[r2SCAN molecular dynamics] initially clean buckled-dimer Si(100)-p(2×2) with 13.5 F atoms added per nm², one impact of a neutral 5 eV F atom, normally incident, aim offset 0.1 Å from the highest Si atom, line passing F (0.8 Å above the top) at 1.30 Å and F (0.6 Å above the top) at 1.50 Å, slab 0 K, depth origin at the host's highest atom, increasing downward, negative above (remark: the total energy wasn't well conserved; one trajectory, not a mean): gain in potential energy (at 58.6 fs) = 1.89 eV, gain in potential energy (at 84.7 fs) = 1.23 eV, gain in potential energy (at 108.1 fs) = -0.40 eV, gain in potential energy (at 142 fs) = 1.21 eV, gain in potential energy (at 198.2 fs) = 0.26 eV, gain in potential energy (at 223.9 fs) = 0.91 eV
[r2SCAN molecular dynamics] hydroxylated monoclinic HfO2(001), with 7.6 bridging OH per nm², then modified (OH replaced by Br: 3.8 per nm²), recoil ejection of HfBr from the surface, Hf at z_top − 2.60 Å (z_top = highest atom), HfBr kicked as one unit along the outward normal with its shared ligands, bonded to the surface via 5 Hf-O and 1 Br-Hf, A = 1.06 nm², T = 0 K, 11.91 eV recoil, single trajectory (remark: may be off, as the trajectory didn't conserve energy well): gain in potential energy (at 253.3 fs) = 8.51 eV, gain in potential energy (at 313.3 fs) = 8.26 eV, gain in potential energy (at 368.52 fs) = 8.20 eV, gain in potential energy (at 424.74 fs) = 9.00 eV, gain in potential energy (at 499.67 fs) = 8.59 eV, gain in potential energy (at 595.02 fs) = 9.18 eV
[r2SCAN molecular dynamics] initially bare Mo(110), then modified (added S: 4.8 per nm²), recoil ejection of MoS from the surface, kick along the outward normal to the group MoS as a whole with ligands that it shared with its neighbours, which has 10 Mo-Mo, 1 Mo-S and 2 S-Mo bonds to the surface and whose Mo lies 1.74 Å below the highest atom, 0.84 nm² cell at 0 K, one trajectory after a recoil of 11.47 eV: gain in potential energy (at 13.99 fs) = 1.64 eV, gain in potential energy (at 27.81 fs) = 3.26 eV, gain in potential energy (at 42.6 fs) = 4.70 eV, gain in potential energy (at 59.45 fs) = 5.81 eV, gain in potential energy (at 79.73 fs) = 7.30 eV, gain in potential energy (at 105.84 fs) = 8.24 eV
[r2SCAN molecular dynamics] (100)-oriented TiN with 8.4 × 10¹⁴ oxygen atoms/cm² added to its bare surface, recoil ejection of N from the surface, single trajectory, N bonded to 3 Ti atoms of the slab and 2.26 Å lower than the highest atom, given 10.14 eV of kinetic energy along the outward normal, 0.71 nm² supercell, T = 0 K: gain in potential energy (at 93.38 fs) = 8.90 eV, gain in potential energy (at 118.64 fs) = 8.21 eV, gain in potential energy (at 138.29 fs) = 8.26 eV, gain in potential energy (at 157.94 fs) = 8.29 eV
[r2SCAN molecular dynamics] amorphous SiO2 with 1.4 free OH per nm², one impact of a neutral 50 eV Ar atom, incident along the normal, aimed at a point 0.1 Å from the highest Si atom, on a line that passes 1.28 Å from O at the top and 1.96 Å from H 0.1 Å above the top, slab at 0 K, depths below the host's highest atom, negative above it (remark: one trajectory, not a mean; a learned potential made the glass): gain in potential energy (at 0.8 fs) = -0.02 eV, gain in potential energy (at 5 fs) = 0.13 eV, gain in potential energy (at 9.2 fs) = 1.43 eV, gain in potential energy (at 13.6 fs) = 6.82 eV, gain in potential energy (at 18.4 fs) = 17.40 eV, gain in potential energy (at 20.9 fs) = 24.08 eV